Pb$_{2}$ScBiO$_{6}$ (space group R$\bar{3}$), uniaxial ε_[0001] = +1.5%, ε$_{⊥}$ = 0 by r2SCAN → theoretical min. direct gap 1.776 eV
Mo4Mn5CrNi2 (space group C2/m) by SOGGA → E$_{f}$ -0.1 eV atom⁻¹
VPtS$_{4}$ (space group P2/m) by rev-vdW-DF2 → N(E) within ~0.2 eV of E$_{F}$ 0.423 states/eV per atom, degree of spin polarisation around E$_{F}$ 78.29 %, largest on-site spin moment 1.100 Bohr magnetons
B2Br3I3 (space group Pm), at 8 GPa by BLYP+D3(BJ) → mean atomic volume 24 Å3/atom
Ni$_{6}$SiGe (space group P4/mmm), 33% unlike-species pairs, P4/mmm ordering by r2SCAN → crystallographic density D$_{x}$ 8.765 g/cc, average nearest-neighbour interatomic distance 2.451 angstrom
BaPbAl$_{4}$S$_{8}$ (space group P422), (100) plane strained biaxially by +3% by PBEsol → mean atomic volume 25 Å3/atom
Pb$_{5}$Te$_{2}$I$_{6}$ (space group C2/m) by rev-vdW-DF2 → E$_{f}$ -0.7 eV atom⁻¹
MnCo3Ni12 (space group P4/mmm) by MEAM (force field) → C$_{44}$ 119.6 GPa, Poisson's ratio from the Hill-averaged bulk and shear moduli 0.300, polycrystalline longitudinal sound velocity 5.924 km s⁻¹, isotropic aggregate V$_{S}$ 3.166 km s⁻¹, Debye temperature Θ$_{D}$ from the average sound velocity 472.5 K
Ti$_{3}$HfC$_{3}$ (space group Cmcm) by LDA (remark: doubtful: it includes the strain energy of another functional's geometry) → E$_{f}$ -0.8 eV atom⁻¹
Ti$_{3}$S$_{5}$ (space group C2/c) by MACE-MPA-0 (machine-learned potential) → mean atomic volume 18 Å3/atom
Ti2Cr2C3 (space group R3m) by mBEEF → N(E) within ~0.2 eV of E$_{F}$ 0.644 states/eV per atom, degree of spin polarisation around E$_{F}$ 15.31 %, largest on-site spin moment 1.865 Bohr magnetons
PbSi$_{6}$CGe$_{6}$ (space group Cm), (001) plane strained biaxially by -1% by r2SCAN → mean atomic volume 20 Å3/atom
W2RuNi (space group P4/mmm) by LDA → E$_{f}$ 0.0 eV atom⁻¹
KAgCl$_{3}$ (space group R$\bar{3}$c), (0001) plane strained biaxially by -1.6% by LDA → theoretical E$_{g}$ 0.0 eV
Pb$_{5}$SnS$_{3}$Te$_{3}$ (space group P3m1), [0001] axis strained uniaxially by -2.4% by HSE06 → theoretical min. direct gap 0.695 eV, energy relative to the unstrained structure 2.630 meV/atom, uniaxial stress (+ tensile, − compressive) -1.129 GPa
Ta$_{6}$W$_{5}$Al (space group Immm) by r2SCAN → crystallographic density D$_{x}$ 16.73 g/cc, average nearest-neighbour interatomic distance 2.774 angstrom, a 4.549 angstrom, b lattice parameter 6.457 angstrom, cell parameter along the c axis 13.73 angstrom, average distance from the Al site to its 8 nearest neighbors 2.821 angstrom
Y$_{4}$Hf$_{3}$ (space group I4/mmm) by PBEsol → C$_{33}$ 75.05 GPa, C$_{44}$ 38.24 GPa, Poisson's ratio from the Hill-averaged bulk and shear moduli 0.285, polycrystalline longitudinal sound velocity 3.459 km s⁻¹, isotropic aggregate V$_{S}$ 1.897 km s⁻¹, Debye temperature Θ$_{D}$ from the average sound velocity 211.9 K
Mo$_{2}$SnSi (space group R3m) by r2SCAN → mean atomic volume 17 Å3/atom
BaSrTl$_{4}$S$_{4}$ (space group P2/m) by r2SCAN → theoretical min. direct gap 1.847 eV
Ge$_{3}$SiC$_{4}$ (space group P$\bar{6}$m2), [11$\bar{2}$0] axis strained uniaxially by -1% by GFN1-xTB (tight binding) (remark: doubtful: it relaxed to a cell whose proportions differ from the given one's by over 8%) → theoretical E$_{g}$ 1.9 eV
BeCdHgSe$_{3}$ (space group P3m1), (0001) plane strained biaxially by -1% by MVS → theoretical E$_{g}$ 1.6 eV
C$_{7}$H$_{8}$S (space group P2$_{1}$) by M08-HX → theoretical E$_{g}$ 6.7 eV
In$_{3}$Al$_{2}$B$_{3}$P$_{8}$ (space group P222), (010) plane strained biaxially by +2% by PBEsol → mean atomic volume 19 Å3/atom
TiNi2Zn (space group P4/mmm) by PBEsol → lowest zone-centre optic mode frequency (negative when imaginary) 167.5 cm⁻¹
PSnF$_{7}$ (space group P$\bar{1}$) by r2SCAN+rVV10 → E$_{f}$ -2.7 eV atom⁻¹
Sr2Ca2Sb2S (space group I4/mmm) by PET-OMAD-S (machine-learned potential) (remark: without LO-TO splitting) → top zone-centre optical mode 415 cm⁻¹
Al2GaP2As (space group I4mm) by PBEsol → E$_{f}$ -0.2 eV atom⁻¹
Cu$_{2}$Sn$_{2}$Te$_{3}$ (space group P2$_{1}$/c) by PBEsol → average distance from the Cu site to its 7 nearest neighbors 2.750 angstrom
W$_{2}$CrMn (space group Fm$\bar{3}$m), in the Nb$_{2}$CrMn lattice by HSE06 → theoretical E$_{g}$ 0.0 eV
Fe$_{4}$PtNi (space group P6/mmm), (0001) plane strained biaxially by -2% by PBEsol+DMFT → maximum long-time d-shell magnetic moment in the paramagnetic phase 1.525 Bohr magnetons, largest instantaneous d-shell magnetic moment 2.232 Bohr magnetons, quasiparticle mass renormalization 3.414
gray As (space group R-3m), -1.2% biaxial strain in the (0001) plane by PBEsol+D3(BJ) (remark: doubtful: it relaxed to a cell whose proportions differ from the given one's by over 8%; without LO-TO splitting) → top zone-centre optical mode 229 cm⁻¹; vs experiment: unstrained As (R-3m): highest zone-centre phonon = 257 cm⁻¹ (A1g mode, crystalline As, Raman spectroscopy)
TaSn$_{3}$S$_{5}$Te$_{3}$ (space group P3m1) by HSE06+D3(BJ) (remark: doubtful: it includes the strain energy of another functional's geometry) → E$_{f}$ -0.3 eV atom⁻¹